Computed values

Task: estimate the rev-vdW-DF2 result for CHCO adsorbed on the Cu (111) facet (remark: this method missed its lab check).
Answer: formation energy relative to CH4(g), H2O(g) and H2(g) 3.58 eV

Task: estimate the DD-PBE0 result for the F-for-O substitution in amorphous In-Ga oxide with 2 In to every 1 Ga (O site originally coordinated by Ga (1.85 Å) and two In (2.07, 2.11 Å), EF at the CBM, referenced to ½F2 and ½O2) (remark: a learned potential made the glass; not checked against measurements; one site in one model; may include the glass's own relaxation).
Answer: formation energy of the defect in the +1 charge state -0.52 eV and formation energy of the defect in the -1 charge state 1.15 eV

Task: estimate the optB88-vdW//rev-vdW-DF2 result for AlH3Cl adsorbed on the Ru (0001) facet (remark: the same calculation in rev-vdW-DF2 missed its lab check).
Answer: E_form (ref. Al(s), HCl(g), H2(g)) -4.40 eV

Task: estimate the r2SCAN+rVV10//rev-vdW-DF2 result for the adsorbed Ta(NH3)I4 species on the N-terminated (10-11) facet of ε-phase TaN (remark: the same calculation in rev-vdW-DF2 missed its lab check; some starts fell apart, so it may be short-lived).
Answer: E_f (vs. Ta(s), HI(g), NH3(g), H2(g)) -9.39 eV

Task: estimate the HSE06 hybrid DFT result for O interstitial in 4:1:1 (In:Ga:Zn) amorphous In-Ga-Zn oxide (at a site where it rests at charge 0 as a peroxide ion, with O bonded to Zn at 2.08 Å, In at 2.16 Å, and O bonded to In at 2.18 Å, In at 2.31 Å, Zn at 2.36 Å, Fermi level at the conduction band minimum, against ½O2) (remark: a learned potential made the glass; not checked against measurements, and a related check on crystals missed; a single hole may be bound too weakly; one site in one model).
Answer: formation energy of the defect in the -1 charge state 0.59 eV

Task: estimate the RPBE//rev-vdW-DF2 result for B* on Co/Si-terminated CoSi(100) (remark: the same calculation in rev-vdW-DF2 missed its lab check).
Answer: formation energy w.r.t. BH3(g) + H2(g) 0.36 eV

Q: What does rev-vdW-DF2 give for SiHCl adsorbed on the Mo (110) facet (remark: this method missed its lab check)?
A: The formation energy relative to SiH4(g), HCl(g) and H2(g) is -2.68 eV.

Q: What does RPBE//rev-vdW-DF2 give for CH2C(O)CHCHCHC adsorbed on the Rh (211) facet (remark: the same calculation in rev-vdW-DF2 missed its lab check)?
A: The formation energy relative to CH4(g), H2O(g) and H2(g) is 7.72 eV.

Q: What does r2SCAN+rVV10//rev-vdW-DF2 give for ScCl adsorbed on Sc/Si-terminated ScSi(010) (axes c < a < b) (remark: the same calculation in rev-vdW-DF2 missed its lab check; the program warned about an electronic state)?
A: The E_form (ref. Sc(s), HCl(g), H2(g)) is -1.98 eV.

Task: estimate the r2SCAN meta-GGA result for a neutral P vacancy in MoP [P-6m2] (rich limits set by the pure elements or spontaneous vacancies, ignoring other compounds) (remark: not checked against measurements).
Answer: Mo-rich formation energy 1.79 eV and P-rich formation energy 3.21 eV

Q: What does r2SCAN+rVV10//rev-vdW-DF2 give for Ru(CH3C(O)CC(CH3)O)(acac)2 adsorbed on Ru/Si-terminated CsCl-type RuSi(110) (acac: acetylacetonate) (remark: the same calculation in rev-vdW-DF2 missed its lab check)?
A: The E_f (vs. Ru(s), CH4(g), H2O(g), H2(g)) is 16.52 eV.

Q: What does optB88-vdW//rev-vdW-DF2 give for CH3N(CH3)CH2CHN(CH3)CH3 adsorbed on Al/Ni-terminated NiAl(110) (remark: the same calculation in rev-vdW-DF2 missed its lab check)?
A: The formation energy relative to CH4(g), NH3(g) and H2(g) is 4.73 eV.

Task: estimate the HSE06 (relaxed in HSE06) result for O-site vacancy in amorphous quaternary In–Ga–Zn–O, In:Ga:Zn = 2:1:3 (site-averaged, Fermi level at the conduction band minimum (n-type limit), ½O2 reference) (remark: a learned potential made the glass; not checked against measurements; some of its traps are shallow in r2SCAN, and may ionise in a larger cell).
Answer: formation energy of the defect in the 0 charge state 3.40 eV

Q: What does DD-PBE0 give for the F-for-O substitution in amorphous In-Ga oxide with 1 In to every 5 Ga (O site, d(O–Ga) = 1.87, 1.94 Å and d(O–In) = 2.16 Å in the pristine structure, EF = E_CBM, chemical potentials from ½F2 and ½O2) (remark: a learned potential made the glass; not checked against measurements; one site in one model)?
A: The formation energy of the defect in the +1 charge state is 0.39 eV and the formation energy of the defect in the -1 charge state is -0.84 eV.

Task: estimate the HSE06 hybrid DFT result for interstitial F in amorphous In-Ga-Zn oxide (In:Ga:Zn = 2:3:1) (at a site where it rests at charge -1 as a fluoride ion, with F bonded to Ga at 2.06 Å, In at 2.16 Å, Ga at 2.27 Å, Fermi level at the conduction band minimum, against ½F2) (remark: a learned potential made the glass; not checked against measurements; one site in one model).
Answer: formation energy of the defect in the -1 charge state -3.36 eV

Task: estimate the HISS result for F interstitial in 1:3:6 (In:Ga:Zn) amorphous In-Ga-Zn oxide (fluoride site in the -1 state, F bound to 2 In (2.13, 2.21 Å), EF at the CB edge, ref. ½F2) (remark: a learned potential made the glass; not checked against measurements; one site in one model).
Answer: formation energy of the defect in the -1 charge state -4.91 eV

Q: What does HISS give for interstitial H near the interface of SiO2 with the polar 4H-SiC faces, (0001) and (000-1) (1.6 Å into the amorphous SiO2 from interface 1, the Si face, (0001), of 4H-SiC against SiO2, bonded to 1 O at charge +1, bonded to 1 Si at charge -1, Fermi level at the VBM of 4H-SiC, against H2 molecules) (remark: one site in one model; not checked against measurements)?
A: The formation energy, charge state +1 is -1.32 eV.

Task: estimate the HISS result for interstitial O in amorphous Ga-Zn oxide (Ga:Zn = 2:1) (at a site where it rests at charge 0 as a peroxide ion, with O bonded to Ga at 1.92 Å, Zn at 1.96 Å, and O bonded to Ga at 1.87 Å, Fermi level at the conduction band minimum, against ½O2) (remark: a learned potential made the glass; not checked against measurements, and a related check on crystals missed; one site in one model).
Answer: formation energy of the defect in the 0 charge state 1.29 eV and formation energy of the defect in the -2 charge state -3.29 eV

Task: estimate the DD-PBE0 result for the N-for-O substitution in amorphous In-Ga oxide with 3 In to every 1 Ga (O site with d(O–Ga) = 1.85 Å and d(O–In) = 2.17, 2.31, 2.32 Å in the defect-free cell, εF at CBM, μ = ½E(N2) and ½E(O2)) (remark: a learned potential made the glass; not checked against measurements, and a related check on crystals missed; one site in one model; includes a lasting rearrangement of the glass).
Answer: formation energy of the defect in the +1 charge state 5.42 eV

Q: What does r2SCAN+rVV10//rev-vdW-DF2 give for CHCHCHCC on Si-terminated NbSi2(10-12) (remark: the same calculation in rev-vdW-DF2 missed its lab check)?
A: The formation energy w.r.t. CH4(g) + H2(g) is 5.74 eV.

Task: estimate the optB88-vdW//rev-vdW-DF2 result for CHCHCCHCH on Si-terminated NiSi2(111) (remark: the same calculation in rev-vdW-DF2 missed its lab check).
Answer: formation energy w.r.t. CH4(g) + H2(g) 5.66 eV

Task: estimate the HSE06 hybrid DFT result for an O vacancy near the interface of HfO2 on Si(001) (6.5 Å into the amorphous HfO2 from interface 1, the upper (001) face of Si against HfO2, at a site bonded to 3 Hf, Fermi level at the VBM of Si, against O2 molecules) (remark: one site in one model; not checked against measurements).
Answer: formation energy, charge state +1 4.57 eV and formation energy, charge state 0 5.94 eV

Q: What does HSE06 (relaxed in HSE06) give for the F_O defect in a-In-Ga-Zn-O with a cation ratio of In:Ga:Zn = 10:1:1 (O site with d(O–Zn) = 2.03 Å and d(O–In) = 2.13, 2.16, 2.37 Å in the defect-free cell, εF at CBM, μ = ½E(F2) and ½E(O2)) (remark: a learned potential made the glass; not checked against measurements; one site in one model)?
A: The formation energy of the defect in the +1 charge state is -1.29 eV and the formation energy of the defect in the -1 charge state is -0.01 eV.

Q: What does r2SCAN meta-GGA give for O interstitial in 1:4:1 (In:Ga:Zn) amorphous In-Ga-Zn oxide (at a site where it rests at charge 0 as a peroxide ion, with O bonded to Zn at 1.96 Å, Ga at 2.08 Å, and O bonded to Ga at 1.88 Å, Zn at 2.08 Å, Fermi level at the conduction band minimum, against ½O2) (remark: a learned potential made the glass; not checked against measurements, and a related check on crystals missed; one site in one model)?
A: The formation energy of the defect in the 0 charge state is 0.59 eV and the formation energy of the defect in the -2 charge state is -0.68 eV.

Q: What does r2SCAN+rVV10//rev-vdW-DF2 give for WO(C2H4)Cl3 adsorbed on the W (110) facet (remark: the same calculation in rev-vdW-DF2 missed its lab check; a bond is so stretched that an adsorbate may be little more than its pieces; some starts fell apart, so it may be short-lived)?
A: The formation energy with W(s), CH4(g), HCl(g), H2O(g) and H2(g) as reference species is -4.32 eV.

Q: What does rev-vdW-DF2 give for Ir(cyclo[C(CHCH3)CHCHCHCH])(chd) adsorbed on Ir(211) (chd: 1,3-cyclohexadiene) (remark: this method missed its lab check)?
A: The E_form (ref. Ir(s), CH4(g), H2(g)) is 8.82 eV.

Q: What does rev-vdW-DF2 give for surface-bound Rh(CH3CH(CH2)CH3)F3 on RhAl(110) with mixed aluminum–rhodium termination (remark: this method missed its lab check)?
A: The E_f (vs. Rh(s), CH4(g), HF(g), H2(g)) is 0.95 eV.

Q: What does rev-vdW-DF2 give for CH3C(C)CH adsorbed on Al/Co-terminated CoAl(110) (remark: this method missed its lab check)?
A: The formation energy w.r.t. CH4(g) + H2(g) is 4.07 eV.

Task: estimate the RPBE//rev-vdW-DF2 result for SiClF2 adsorbed on Si-terminated ZrSi2(021) (axes c < a < b) (remark: the same calculation in rev-vdW-DF2 missed its lab check).
Answer: E_f (vs. HF(g), SiH4(g), HCl(g), H2(g)) -3.30 eV

Q: What does HSE06 hybrid DFT give for the N-for-O substitution in amorphous In-Ga oxide with 1 In to every 1 Ga (O site, d(O–Ga) = 1.88, 1.93 Å and d(O–In) = 2.17 Å in the pristine structure, EF = E_CBM, chemical potentials from ½N2 and ½O2) (remark: a learned potential made the glass; not checked against measurements, and a related check on crystals missed; a single hole may be bound too weakly; one site in one model)?
A: The formation energy of the defect in the 0 charge state is 4.97 eV.

Q: What does optB88-vdW//rev-vdW-DF2 give for Al(CH3)2ClI adsorbed on Al-terminated θ-CuAl2(001) precovered with 8.2 Cl per nm² (1.46 nm² cell) (remark: the same calculation in rev-vdW-DF2 missed its lab check on clean surfaces; the surface itself rearranges; the layer rearranges into a higher form than its reference, and a lower one may exist)?
A: The formation energy with Al(s), CH4(g), HCl(g), HI(g) and H2(g) as reference species is -1.93 eV and the adsorption energy relative to that on the clean surface (positive = destabilized) is 1.23 eV.

Q: What does HSE06 (relaxed in HSE06) give for interstitial O2 in low-density a-InGaZnO4 (5.53 g/cm³) (at a site next to a void, relaxing in charge state 0 to triplet O2 with one O not bonded to any metal and the other bonded to Zn at 2.28 Å, Fermi level at the CBM, relative to O2 gas) (remark: a learned potential made the glass; not checked against measurements, and a related check on crystals missed; without dispersion; one site in one model)?
A: The formation energy of the defect in the 0 charge state is 0.57 eV, the formation energy of the defect in the -1 charge state is -0.24 eV and the formation energy of the defect in the -2 charge state is -0.41 eV.